Simulation summary

Zn4B2S6O25 [P-3, No. 147] / DFT (r2SCAN) / electrons per atom (filled shells, O 2p) 4.9 / band centre from the valence band top (filled shells, O 2p) -3.29 eV
Ta7Mo intermetallic [R-3m, No. 166] / DFT (r2SCAN) / electrons per atom (filled shells, Ta 5d) 4.0 / band centre from the Fermi level (filled shells, Ta 5d) -1.81 eV / electrons per atom (filled shells, Mo 4d) 5.3 / band centre from the Fermi level (filled shells, Mo 4d) -1.90 eV
Mg2ZrIn4 intermetallic [I4/mmm, No. 139] / DFT (r2SCAN) / electrons per atom (filled shells, Zr 4d) 3.5 / band centre from the Fermi level (filled shells, Zr 4d) -1.83 eV / electrons per atom (filled shells, In 5s) 1.3 / band centre from the Fermi level (filled shells, In 5s) -5.82 eV / electrons per atom (filled shells, In 5p) 2.4 / band centre from the Fermi level (filled shells, In 5p) -2.93 eV
ordered Ba0.5Ca0.5Au5 [Pmmm, No. 47] / DFT (r2SCAN) / electrons per atom (filled shells, Ba 5p) 6.0 / band centre from the Fermi level (filled shells, Ba 5p) -13.91 eV / electrons per atom (filled shells, Au 5d) 9.8 / band centre from the Fermi level (filled shells, Au 5d) -4.62 eV
silver gold telluride (Ag5Au2Te4) [C2/m, No. 12] / r2SCAN+rVV10 / electrons per atom (filled shells, Te 5p) 4.5 / band centre from the Fermi level (filled shells, Te 5p) -2.82 eV
Ca2GeO4 [Pnma] / DFT (r2SCAN) / electrons per atom (filled shells, Ge 4s) 0.5 / band centre from the valence band top (filled shells, Ge 4s) -5.86 eV / electrons per atom (filled shells, Ge 4p) 1.0 / band centre from the valence band top (filled shells, Ge 4p) -3.04 eV / electrons per atom (filled shells, O 2p) 5.2 / band centre from the valence band top (filled shells, O 2p) -1.41 eV
La10As3Se7 [C2/m, No. 12] / r2SCAN+rVV10 / electrons per atom (filled shells, La 5d) 2.1 / electrons per atom (filled shells, La 4f) 0.2 / band centre from the Fermi level (filled shells, La 4f) -2.34 eV / electrons per atom (filled shells, As 4s) 1.5 / band centre from the Fermi level (filled shells, As 4s) -10.68 eV / electrons per atom (filled shells, As 4p) 3.7
BaSiP2 [C2/c, No. 15] / r2SCAN+rVV10 / electrons per atom (filled shells, Ba 5p) 6.0 / band centre from the valence band top (filled shells, Ba 5p) -13.04 eV / electrons per atom (filled shells, Si 3p) 2.5 / electrons per atom (filled shells, P 3p) 4.2 / band centre from the valence band top (filled shells, P 3p) -2.11 eV
calcium iridium boride (CaIr4B4) [P4_2/nmc, No. 137] / DFT (r2SCAN) / electrons per atom (filled shells, Ir 5d) 7.9 / band centre from the Fermi level (filled shells, Ir 5d) -3.98 eV / electrons per atom (filled shells, B 2p) 2.6 / band centre from the Fermi level (filled shells, B 2p) -5.38 eV
olivine-type NaTmGeO4 / DFT (r2SCAN) / electrons per atom (filled shells, O 2p) 5.0 / band centre from the valence band top (filled shells, O 2p) -1.66 eV
ordered Ba0.5Sr2.5Zn2 [P4/mmm, No. 123] / DFT (r2SCAN) / electrons per atom (filled shells, Ba 5p) 6.0 / band centre from the Fermi level (filled shells, Ba 5p) -14.62 eV / electrons per atom (filled shells, Zn 3d) 10 / band centre from the Fermi level (filled shells, Zn 3d) -7.17 eV
CsRbK2I4 [P2/m] / r2SCAN+rVV10 / electrons per atom (filled shells, Cs 5p) 6.0 / band centre from the valence band top (filled shells, Cs 5p) -6.84 eV / electrons per atom (filled shells, Rb 4p) 6.0 / band centre from the valence band top (filled shells, Rb 4p) -9.52 eV / electrons per atom (filled shells, K 3p) 6.0 / band centre from the valence band top (filled shells, K 3p) -12.26 eV
Cs2ZrTe3 [Cmcm] / r2SCAN+rVV10 / electrons per atom (filled shells, Cs 5p) 6.0 / band centre from the valence band top (filled shells, Cs 5p) -8.76 eV / electrons per atom (filled shells, Zr 4d) 2.8 / electrons per atom (filled shells, Te 5s) 1.8 / band centre from the valence band top (filled shells, Te 5s) -10.32 eV / electrons per atom (filled shells, Te 5p) 4.8
HfTiRh intermetallic [P4/nmm, No. 129] / DFT (r2SCAN) / electrons per atom (filled shells, Hf 5d) 3.0 / band centre from the Fermi level (filled shells, Hf 5d) -2.01 eV / electrons per atom (filled shells, Ti 3d) 2.8 / band centre from the Fermi level (filled shells, Ti 3d) -1.65 eV / electrons per atom (filled shells, Rh 4d) 8.3 / band centre from the Fermi level (filled shells, Rh 4d) -3.31 eV
ScZrTi2Bi2 intermetallic [I4mm, No. 107] / DFT (r2SCAN) / electrons per atom (filled shells, Bi 6s) 1.6 / band centre from the Fermi level (filled shells, Bi 6s) -11.93 eV / electrons per atom (filled shells, Bi 6p) 3.8 / band centre from the Fermi level (filled shells, Bi 6p) -3.64 eV
yttrium magnesium palladium arsenide (YMgPd5As2) [P4/mmm, No. 123] / DFT (r2SCAN) / electrons per atom (filled shells, Y 4d) 1.9 / band centre from the Fermi level (filled shells, Y 4d) -3.28 eV / electrons per atom (filled shells, Pd 4d) 9.4 / band centre from the Fermi level (filled shells, Pd 4d) -3.28 eV / electrons per atom (filled shells, As 4s) 1.5 / band centre from the Fermi level (filled shells, As 4s) -12.53 eV
ZrTi2NiPd3As4 [Pm, No. 6] / DFT (r2SCAN) / electrons per atom (filled shells, Zr 4d) 3.1 / band centre from the Fermi level (filled shells, Zr 4d) -2.92 eV / electrons per atom (filled shells, Ti 3d) 2.9 / band centre from the Fermi level (filled shells, Ti 3d) -2.30 eV / electrons per atom (filled shells, Ni 3d) 8.9 / band centre from the Fermi level (filled shells, Ni 3d) -2.10 eV
IrIn5 intermetallic [I4/mcm, No. 140] / DFT (r2SCAN) / electrons per atom (filled shells, Ir 5d) 8.1 / band centre from the Fermi level (filled shells, Ir 5d) -2.58 eV / electrons per atom (filled shells, In 5s) 1.1 / band centre from the Fermi level (filled shells, In 5s) -5.48 eV / electrons per atom (filled shells, In 5p) 1.9 / band centre from the Fermi level (filled shells, In 5p) -3.59 eV
C14H12CoN4O2 [C2/c] / r2SCAN+rVV10 / electrons per atom (filled shells, Co 3d) 7.2 / band centre from the valence band top (filled shells, Co 3d) -2.10 eV / electrons per atom (filled shells, C 2p) 2.6 / band centre from the valence band top (filled shells, C 2p) -5.60 eV / electrons per atom (filled shells, O 2p) 4.6 / band centre from the valence band top (filled shells, O 2p) -4.91 eV
K2NiF4-type La2NiO4 / r2SCAN+U / electrons per atom (filled shells, O 2p) 4.9 / band centre from the valence band top (filled shells, O 2p) -2.95 eV
Ti4FeN2 [Cmcm] / DFT (r2SCAN) / electrons per atom (filled shells, Ti 3d) 2.7 / band centre from the Fermi level (filled shells, Ti 3d) -2.43 eV / electrons per atom (filled shells, Fe 3d) 6.9 / band centre from the Fermi level (filled shells, Fe 3d) -1.86 eV / electrons per atom (filled shells, N 2p) 4.2 / band centre from the Fermi level (filled shells, N 2p) -5.14 eV
francium barium tantalum sulfide (FrBaTaS4) [P2_1/m, No. 11] / r2SCAN+rVV10 / electrons per atom (filled shells, Ba 5p) 6.0 / band centre from the valence band top (filled shells, Ba 5p) -11.98 eV / electrons per atom (filled shells, Ta 5d) 3.7 / electrons per atom (filled shells, S 3p) 4.8 / band centre from the valence band top (filled shells, S 3p) -1.61 eV
calcium bismuth manganese oxide (CaBi2MnO6) [R3, No. 146] / r2SCAN+U / electrons per atom (filled shells, Bi 6s) 1.8 / band centre from the valence band top (filled shells, Bi 6s) -8.56 eV / electrons per atom (filled shells, Bi 6p) 1.4 / band centre from the valence band top (filled shells, Bi 6p) -3.49 eV / electrons per atom (filled shells, Mn 3d) 4.8 / band centre from the valence band top (filled shells, Mn 3d) -3.96 eV
SrLaO2I [Cmcm, No. 63] / r2SCAN+rVV10 / electrons per atom (filled shells, I 5p) 5.5 / band centre from the valence band top (filled shells, I 5p) -1.76 eV
Li3(N2H4)(BH4)3 [P21] / DFT (r2SCAN) / electrons per atom (filled shells, B 2p) 2.9 / band centre from the valence band top (filled shells, B 2p) -1.45 eV / electrons per atom (filled shells, N 2p) 3.9 / band centre from the valence band top (filled shells, N 2p) -3.84 eV / electrons per atom (filled shells, H 1s) 0.9 / band centre from the valence band top (filled shells, H 1s) -3.01 eV
ordered In1.5Ga1.5Sn4 [Immm, No. 71] / DFT (r2SCAN) / electrons per atom (filled shells, In 5s) 1.4 / band centre from the Fermi level (filled shells, In 5s) -4.51 eV / electrons per atom (filled shells, In 5p) 1.6 / band centre from the Fermi level (filled shells, In 5p) -3.89 eV / electrons per atom (filled shells, Ga 4s) 1.2 / band centre from the Fermi level (filled shells, Ga 4s) -6.02 eV
HfPd5In2 intermetallic [I4/mmm, No. 139] / DFT (r2SCAN) / electrons per atom (filled shells, Hf 5d) 2.7 / band centre from the Fermi level (filled shells, Hf 5d) -3.31 eV / electrons per atom (filled shells, Pd 4d) 9.3 / band centre from the Fermi level (filled shells, Pd 4d) -3.42 eV / electrons per atom (filled shells, In 5s) 1.0 / band centre from the Fermi level (filled shells, In 5s) -6.74 eV
Sc2Pd2GaAl3 [Cm] / DFT (r2SCAN) / electrons per atom (filled shells, Sc 3d) 1.8 / band centre from the Fermi level (filled shells, Sc 3d) -1.85 eV / electrons per atom (filled shells, Pd 4d) 9.3 / band centre from the Fermi level (filled shells, Pd 4d) -4.02 eV / electrons per atom (filled shells, Ga 4s) 1.1 / band centre from the Fermi level (filled shells, Ga 4s) -6.81 eV
palladium arsenide (Pd6As) [P4/mmm, No. 123] / DFT (r2SCAN) / electrons per atom (filled shells, Pd 4d) 9.3 / band centre from the Fermi level (filled shells, Pd 4d) -2.67 eV / electrons per atom (filled shells, As 4s) 1.6 / band centre from the Fermi level (filled shells, As 4s) -12.43 eV / electrons per atom (filled shells, As 4p) 3.3 / band centre from the Fermi level (filled shells, As 4p) -5.31 eV
LaY3Ga4 intermetallic [P4/mmm, No. 123] / DFT (r2SCAN) / electrons per atom (filled shells, La 5d) 2.4 / band centre from the Fermi level (filled shells, La 5d) -2.21 eV / electrons per atom (filled shells, La 4f) 0.2 / band centre from the Fermi level (filled shells, La 4f) -1.20 eV / electrons per atom (filled shells, Y 4d) 2.0 / band centre from the Fermi level (filled shells, Y 4d) -2.18 eV
gold indium tin sulfide (AuIn3Sn2S8) [R3m, No. 160] / DFT (r2SCAN) / electrons per atom (filled shells, Au 5d) 9.7 / band centre from the Fermi level (filled shells, Au 5d) -3.56 eV / electrons per atom (filled shells, In 5s) 0.9 / band centre from the Fermi level (filled shells, In 5s) -7.00 eV / electrons per atom (filled shells, In 5p) 1.5 / electrons per atom (filled shells, Sn 5s) 1.5
Sc2Ir2Zn intermetallic [Immm, No. 71] / DFT (r2SCAN) / electrons per atom (filled shells, Sc 3d) 1.8 / band centre from the Fermi level (filled shells, Sc 3d) -2.58 eV / electrons per atom (filled shells, Ir 5d) 8.3 / band centre from the Fermi level (filled shells, Ir 5d) -2.79 eV / electrons per atom (filled shells, Zn 3d) 9.9 / band centre from the Fermi level (filled shells, Zn 3d) -7.27 eV